Calculated properties

HSE06-D3(BJ)//r2SCAN+rVV10 gives the reaction O-Sn(OMe)3* + H2O → O-Sn(OH)(OMe)2* + MeOH (co-reactant's ligand exchange; following O-H* + Sn(OMe)4 → O-Sn(OMe)3* + MeOH; the grafted Sn is bonded to one O and one OH of the surface) on α-cristobalite SiO2(101) surface with 4.9 single silanol groups/nm² (1.63 nm² cell) a calculated gap of the thin slab with its surface states (before the step) of 5.06 eV, a highest occupied level of the slab (before the step, relative to vacuum) of -7.56 eV, a lowest unoccupied level of the slab (before the step, relative to vacuum) of -2.49 eV, a calculated gap of the thin slab with its surface states (at the transition state) of 5.98 eV, a calculated gap of the thin slab with its surface states (after the step, with any gaseous product gone) of 5.64 eV and a highest occupied level of the slab (after the step, with any gaseous product gone, relative to vacuum) of -8.11 eV.